Simulation summary

| crystal | symmetry | case | functional | remark | result |
|---|---|---|---|---|---|
| Mo((CH3)3CN)2(N(CH3)2)2 adsorbed on Mo(110) precovered with 4.6 NH per nm² | - | surface cell area 1.75 nm² | rev-vdW-DF2 | - | shortest bond from adsorbate Mo to surface Mo 2.68 Å; shortest N–Mo bond length between adsorbate and surface 1.98 Å; maximum C-C bond length within the adsorbate 1.55 Å; longest Mo–N bond in the adsorbed species 2.19 Å; longest C–N bond in the adsorbed species 1.49 Å |
| ClF$_3$ on Si(100)-(2×1) where every dimer carries one OH on one atom and one H on the other, the OH always on the same side of the row | - | coverage 0.85 per nm², reacted: split into Cl (on Si) and 3 × F (on Si), 3 Cl-F bonds opened | RPBE-D3//r²SCAN+rVV10 | not checked against measurements; other products may be lower | reactive chemisorption energy, gas-phase reference (negative = exothermic) -10.15 eV |
| the gas-phase dissociative ionization e⁻ + CuCl(vtms) → Cu(vtms)⁺ (rearranged) + Cl + 2 e⁻ | - | vtms: vinyltrimethylsilane | PBE0-D3(BJ)//ωB97X-D3(BJ) | not checked against measurements | thermochemical threshold at 0 K 10.51 eV |
| Cu$_2$O(100) model of the Cu native oxide, with 5.6 bridging OH sites per nm² | - | reaction [C6H6N]* + Ru(EtCp)2 → EtCp* + [C6H6N]Ru(EtCp) (Ru(EtCp)2 = bis(ethylcyclopentadienyl)ruthenium) at a full inhibitor layer of aniline (bound by aniline + OH* → C6H6N* + H2O; 4.2 per nm²), less one molecule per cell,, 10 Pa gas pressure, 1.43 nm² cell | transition-state theory on HSE06-D3(BJ)//r²SCAN+rVV10 | not checked against measurements; a surface atom is drawn up, over an unknown barrier; from a constrained structure, not a true saddle; with estimated vibrations | log10 of the first-order rate constant for reaction of the adsorbed species, in s⁻¹, at 250 °C -38.6 |
| reaction TaF(OH)(g) + e⁻ → Ta(OH)⁺(g) + F⁻(g) + e⁻ | - | - | r²SCAN-D4//ωB97X-D3(BJ) | not checked against measurements; a ground state's spin is unsure | thermochemical threshold at 0 K 10.34 eV |
| Rh(CH3C(O)CC(CH3)O)(CO)2 adsorbed on Al/Rh-terminated RhAl(110) | - | - | rev-vdW-DF2 | this method missed its lab check | formation energy w.r.t. Rh(s) + CH$_4$(g) + H$_2$O(g) + H$_2$(g) 7.11 eV |
| anatase-type TiO$_2$ doped with 1 Ti-site Be and 2 O-site F per 8 formula units | - | energetically preferred among sampled configurations, mechanically free, P1 structure, axes a ≤ b of the anatase parent cell | r²SCAN+rVV10 | this method missed its lab check; the cell is polar, so this may be a frozen ferroelectric's response | soft-mode frequency ω$_s$ in the a direction 140 cm-1; frequency of the soft mode polarized along b 242 cm-1; soft TO mode frequency for E ∥ c 356 cm-1; relative weight of the soft mode in the phonon part of the permittivity (E ∥ a) 0.12; relative contribution of the soft mode to the lattice dielectric constant along b 0.12; relative contribution of the soft mode to the lattice dielectric constant along c 0.21 |
| non-crystalline Si$_3$N$_4$ with 4.3 surface NH$_2$ and 4.3 surface NH per square nanometer | - | reaction [C2H3O2]* + Hf(MeCp)2Me2 → Me* + [C2H3O2]Hf(MeCp)2Me (Hf(MeCp)2Me2 = dimethylbis(methylcyclopentadienyl)hafnium) at a full inhibitor layer of acetic acid (bound by AcOH + NH2* → C2H3O2* + NH3; 4.3 per nm²), 10 Pa gas pressure, 1.16 nm² cell | transition-state theory on ωB97M-V//r²SCAN+rVV10 | not checked against measurements; its edge-sharing tetrahedra may be unusually reactive; one patch of a glass that a learned potential made; the slab has a lower form; with estimated vibrations | Arrhenius-form activation energy for release of the gaseous product from the surface at 250 °C 1.02 eV; log10[k$_{des}$(product) (s⁻¹)] at 250 °C 10.1 |
| Ru | P63/mmc | free-standing 1.07 nm thick (0001) film, 5 atomic layers, with 7.9 O atoms/nm² adsorbed in an ordered layer on the top face | RPBE on rescaled r²SCAN geometries | this method missed its lab check on elements' work functions | average work function of the top and bottom surfaces 5.18 eV |
| amorphous multicomponent oxide with In, Ga and Zn cations in a mole ratio of 3:1:1 | - | O atom (neighbours Ga at 1.91 Å (which has 4 O), In at 2.16 Å (5 O), In at 2.18 Å (6 O), In at 2.33 Å (6 O); 2.5 Å from the defect) at an O vacancy (charge 0; the missing O was bonded to 3 In and 1 Ga; nearest metals In at 2.1 Å, In at 2.1 Å, Ga at 2.2 Å, In at 2.4 Å and In at 2.6 Å) | r²SCAN with a full core hole | such values missed their lab check; a learned potential made the glass; it may ionize in a larger cell | ΔE$_{onset}$ (O K-edge XAS, relative to the same atom without the defect) -0.61 eV; defect-induced shift of the same atom's O K-edge absorption centroid 0.01 eV |
| amorphous SiO2 with 4.1 OH per nm² | - | C atom (in C4H12N, which has no bond to the surface; bonded to 3 H and C; 2.6 Å above the adsorbate-free surface's top heavy atom) of reacted HNEt2 (turned into C4H12N (with H from the slab, with no bond to the surface)), coverage 0.69 per nm² | r²SCAN+rVV10 | one small patch, and a learned potential made the glass; the surface is metastable, as it has a lower form; other products may be lower | C–H bond length 1.09 Å; C–C bond length 1.51 Å |
| the aqueous cleavage of the Si-H bond of Si(GeH3)F2-H (a cluster model of SiGe) by HF2⁻ | - | 3 further explicit waters, etchant at 1 mol/L, associative path | LC-ωPBE-D3(BJ)/SMD//B3LYP-D4 | this method missed its lab check; the change with temperature is unreliable | log10(k$_{Eyring}$/s⁻¹) per bond at 80 °C with 1 mol/L etchant 5.8 |